Calculated properties

Within rev-vdW-DF2//r²SCAN+rVV10, the reaction GeH3* → GeH2* + H* (decomposition of an adsorbed fragment; the group's H moves to a surface Si atom that is bonded to its site, and its Ge atom bonds to a surface Si atom that is bonded to its site) at neighbouring atoms of two dimers in one row (Si-GeH3 and Si-H) on otherwise clean Si(001)-2×1 (2.36 nm² cell) (remark: r2SCAN+rVV10 missed its lab check on barriers; a state with two lone dangling bonds may have a lower, spin-polarized form; the path was followed in a higher electronic state) is found to have an activation barrier of 0.26 eV and a reverse barrier of 0.51 eV. the reaction SiH3F* → SiH2F* + H* on Si-terminated TaSi2(10-12) was studied in rev-vdW-DF2 (remark: this method missed its lab check), where its activation barrier from the adsorbed reactant equals 0.07 eV and its energy of the transition state relative to the gas-phase reactant equals -0.91 eV. Li1 Sn1 in P2/m (structure optimized with r2SCAN, axes chosen so that c > a > b) was studied in LAK + Boltzmann transport with a constant mean free path (remark: the same calculation in r2SCAN missed its lab check; so anisotropic that a polycrystal's value can lie far from the mean), where its ordinary weak-field Hall coefficient at 295 K (negative if electron-like) (averaged over directions) equals 1.34 ×10⁻¹⁰ m³/C. Within HSE06 ΔSCF on r²SCAN+rVV10 geometries, a surface Hf atom (bonded to 6 O, and to O of the adsorbate; 1.6 Å below the adsorbate-free surface's top heavy atom; one of 2 alike) beside the adsorbed product of the step O-H* + Si(OEt)4 → O-Si(OEt)3* + EtOH on hydroxyl-covered monoclinic HfO2(-111) with OH densities of 2.3 nm⁻² (terminal) and 2.3 nm⁻² (bridging) (θ = 0.76 nm⁻²) (remark: its lab check passed, but had no case like this; the product may have lower forms; less sure for a transition metal in a compound) is found to have a core-level Hf 4f7/2 binding-energy shift (relative to the substrate's own line) of 0.20 eV. An F atom (bonded to Al of the surface; F-surface Al 1.68 Å) of reacted SF6 (split into F3S (on N) and 3 × F (on Al)) on clean AlN(10-10) surface (θ = 1.08 nm⁻²) was studied in r²SCAN on r²SCAN+rVV10 geometries (remark: other products may be lower), where its Bader charge of F (ground state) equals -0.87 e, its Bader charge of F (with the core hole, counting its charge) equals -0.01 e and its adsorbate's gain of Bader electrons with the core hole (which overstates the charge transfer) equals 0.13. An O atom (bonded to 1 In, 1 Ga and 1 Zn; 2.95 Å from the defect) at an O vacancy (charge 0; the missing O was bonded to 1 In, 1 Ga and 1 Zn; nearest metals In at 1.5 Å, Zn at 1.7 Å, Ga at 2.7 Å, Zn at 2.9 Å and Zn at 3.5 Å) in low-density a-InGaZnO4 (ρ = 4.75 g/cm³) was studied in LAK on r²SCAN geometries (remark: such values missed their lab check; a learned potential made the glass; includes a lasting rearrangement of the glass), where its quadrupole coupling C_Q of ¹⁷O equals 3.50 MHz. A C atom (in C2H5S; bonded to 3 H and C) of the adsorbed product of the step OH* + EtSH → SEt* + H2O on α-cristobalite SiO2(101) with 4.9 single silanols per nm² (coverage 0.61 per nm²) was studied in HSE06 ΔSCF on r²SCAN+rVV10 geometries (remark: not checked against measurements; the product may have lower forms), where its core-level C 1s binding-energy shift (relative to C bonded to 3 H and C in gaseous EtSH) equals -0.48 eV. Within B2GP-PLYP-D3(BJ)//ωB97X-D3(BJ), the gas-phase dissociation Hf(OMe)2 → Hf(OMe) + OCH3 (remark: not checked against measurements) is found to have a bond dissociation energy at 0 K of 5.30 eV. the reaction Ni(EtCp)2* + H* → Ni(EtCp)* + EtCpH* on Al/Ni-terminated NiAl(110) (EtCpH: 1-ethylcyclopentadiene) was studied in r²SCAN+rVV10//rev-vdW-DF2 (remark: the same calculation in rev-vdW-DF2 missed its lab check; the path may rise further; only an estimate, as no saddle converged), where its activation barrier from the separately adsorbed reactants equals 1.21 eV. the reaction Al(acac)(CH3)* → Al(acac)* + CH3* on Al/Sc-terminated Al3Sc(111) (acac: acetylacetonate) was studied in r²SCAN+rVV10//rev-vdW-DF2 (remark: this method puts whole depositions too far uphill), where its reaction energy (each species adsorbed separately) equals 0.47 eV. Within rev-vdW-DF2, *NH3 + *O → *NH2 + *OH on Mo(111) (remark: this method missed its lab check) is found to have an activation barrier from the separately adsorbed reactants of 0.30 eV. interstitial H near the Si(001)/SiO2 interface (7.1 Å on the Si side of interface 1, coordinated by 2 Si at charge +1 and by 1 Si at charge -1) was studied in HSE06 (remark: one site in one model; its depth differs with its charge; this method missed its lab check), where its transition level above valence band of Si (+1/-1) equals 0.80 eV, its transition level below conduction band of Si (+1/-1) equals 0.33 eV, its transition level above valence band of amorphous SiO2 (+1/-1) equals 4.41 eV and its transition level below conduction band of amorphous SiO2 (+1/-1) equals 3.06 eV. gaseous BCl(NH2)2 (name: diaminochloroborane) was studied in ωB97M-V//ωB97X-D3(BJ), where its N 2p share of the orbital emptied by vertical ionization equals 100 % and its root-mean-square radius of the orbital emptied by vertical ionization equals 1.6 Å. Within LC-ωPBE-D3(BJ)/SMD//B3LYP-D4, peracetic acid (PAA) oxidation of the Si–Si bond of the Si model cluster SiH2(OH)–SiH(SiH3)2 in aqueous solution (3 additional explicit water molecules, 1 M etchant, stepwise oxidation) (remark: this method missed its lab check; in ωB97M-V/SMD it lies below a neighboring minimum, so is no barrier from that side) is found to have a Gibbs energy of the first transition state relative to the separated reactants (Si-O forms and H transfer, 25 °C) of 71.1 kJ/mol and a Gibbs energy of the second transition state relative to the separated reactants (H transfer, 25 °C) of 70.4 kJ/mol. Within rev-vdW-DF2, C in a subsurface interstitial site of stepped Ir(211) (1.4 C atoms/nm², lowest-energy site within 2.15 Å below the surface) is found to have a vibrational frequency of C in the fixed host (lowest of three modes) of 321 cm⁻¹, a vibrational frequency of C in the fixed host (middle of three modes) of 418 cm⁻¹ and a vibrational frequency of C in the fixed host (highest of three modes) of 908 cm⁻¹. Al(N(CH3)2)3* on Al-terminated Al3Ti(110) was studied in r²SCAN+rVV10//rev-vdW-DF2 (remark: the same calculation in rev-vdW-DF2 missed its lab check on binding energies), where its harmonic free energy of adsorption at 10 Pa (200 °C) equals -1.28 eV, its harmonic free energy of adsorption at 10 Pa (300 °C) equals -0.96 eV and its harmonic free energy of adsorption at 10 Pa (400 °C) equals -0.65 eV.